Calculated properties

Formula  System  Functional  Remark  Standard Gibbs free energy change at 25 °C [kJ/mol]
the aqueous conversion of [Sn(C6H5O2)(H2O)2]⁺ (distorted seesaw, singlet, ligand bound by 1 phenolic O and 1 phenolic OH, protonated at coordinated phenolic O) to [Sn(C6H5O2)(H2O)]⁺ (trigonal pyramidal, singlet, ligand bound by 1 phenolic O and 1 phenolic OH, protonated at coordinated phenolic O)  balanced by liquid water; ligand, in any protonation state: catecholate  r2SCAN-D4/SMD//B3LYP-D4 with no outer waters  not checked against measurements  16.5
aqueous conversion of [In(C6H4O2)3]³⁻ (distorted octahedral, singlet, ligand bound by 6 phenolic O) to [In(C6H4O2)2(C6H5O2)(OH)]³⁻ (octahedral, singlet, ligand bound by 5 phenolic O, protonated at phenolic O)  balanced by liquid water; ligand, in any protonation state: catecholate  LC-ωPBE-D3(BJ)/SMD//B3LYP-D4 with no outer waters  not checked against measurements  29.1
the aqueous conversion of [Ca(C10H12N2O8)(H2O)2]²⁻ (dodecahedral, singlet, ligand bound by 2 amine N and 4 carboxyl O) to [Ca(C10H12N2O8)(H2O)]²⁻ (pentagonal bipyramidal, singlet, ligand bound by 2 amine N and 4 carboxyl O)  balanced by liquid water; ligand, in any protonation state: ethylenediaminetetraacetate  ωB97M-V/SMD//B3LYP-D4 with no outer waters  not checked against measurements  0.7
the aqueous conversion of [Sn(NH3)(OH)(H2O)2]⁺ (distorted seesaw, singlet) to [Sn(NH3)(OH)(H2O)]⁺ (trigonal pyramidal, singlet)  balanced by liquid water  PBE0-D3(BJ)/SMD//B3LYP-D4 with no outer waters  not checked against measurements  3.9
aqueous conversion of [Hg(C3H4N2)2(H2O)2]²⁺ (roughly seesaw, singlet, ligand bound by 2 ring N, protonated at ring N ×2) to [Hg(C3H4N2)2(H2O)]²⁺ (T-shaped, singlet, ligand bound by 2 ring N, protonated at ring N ×2)  balanced by liquid water; ligand, in any protonation state: imidazole  ωB97M-V/SMD//B3LYP-D4 with no outer waters  not checked against measurements  -4.7
aqueous conversion of [TiO(C5H7O2)2(H2O)] (distorted octahedral, singlet, ligand bound by 4 carbonyl O) to [TiO(C5H7O2)2] (square pyramidal, singlet, ligand bound by 4 carbonyl O)  balanced by liquid water; ligand, in any protonation state: acetylacetonate  ωB97M-V/SMD//B3LYP-D4 with no outer waters  not checked against measurements  -3.0
aqueous conversion of [Ga(C3H4N2)2(OH)(H2O)3]²⁺ (octahedral, singlet, ligand bound by 2 ring N, protonated at ring N ×2) to [Ga(C3H4N2)2(OH)(H2O)]²⁺ (tetrahedral, singlet, ligand bound by 2 ring N, protonated at ring N ×2)  balanced by liquid water; ligand, in any protonation state: imidazole  PBE0-D3(BJ)/SMD//B3LYP-D4 with no outer waters  not checked against measurements  1.7
aqueous conversion of [Fe(C2O4)2(H2O)2]²⁻ (octahedral, quintet, ligand bound by 4 carboxyl O) to [Fe(C2O4)2(H2O)3]²⁻ (octahedral, quintet, ligand bound by 3 carboxyl O)  balanced by liquid water; ligand, in any protonation state: oxalate  PBE0-D3(BJ)/SMD//B3LYP-D4 with no outer waters  not checked against measurements  28.4
aqueous conversion of [Hg(NO3)(OH)(H2O)2] (distorted seesaw, singlet, ligand bound by 1 O) to [Hg(NO3)(OH)(H2O)] (T-shaped, singlet, ligand bound by 1 O)  balanced by liquid water; ligand, in any protonation state: nitrate  PBE0-D3(BJ)/SMD//B3LYP-D4 with no outer waters  not checked against measurements  -7.8
the aqueous conversion of [Ba(C5H7O2)(H2O)7]⁺ (distorted capped square antiprismatic, singlet, ligand bound by 2 carbonyl O) to [Ba(C5H7O2)(H2O)5]⁺ (pentagonal bipyramidal, singlet, ligand bound by 2 carbonyl O)  balanced by liquid water; ligand, in any protonation state: acetylacetonate  LC-ωPBE-D3(BJ)/SMD//B3LYP-D4 with no outer waters  not checked against measurements  -13.8
aqueous conversion of [Co(C6H6NO6)(H2O)2]⁻ (octahedral, quartet, ligand bound by 1 amine N and 3 carboxyl O) to [Co(C6H6NO6)(H2O)3]⁻ (capped octahedral, quartet, ligand bound by 1 amine N and 3 carboxyl O)  balanced by liquid water; ligand, in any protonation state: nitrilotriacetate  ωB97M-V/SMD//B3LYP-D4 with 12 explicit outer waters and a learned potential's vibrations  not checked against measurements; unsure by about 10 kJ/mol  15.0
the aqueous conversion of [ReO2(C6H6O7)(OH)(H2O)] (distorted octahedral, singlet, ligand bound by 1 alcohol O and 1 carboxyl O, protonated at carboxyl O ×2) to [ReO3(C6H7O7)] (trigonal bipyramidal, singlet, ligand bound by 1 alcohol O and 1 carboxyl O, protonated at carboxyl O ×3)  balanced by liquid water; ligand, in any protonation state: citrate  ωB97M-V/SMD//B3LYP-D4 with no outer waters  not checked against measurements  -20.8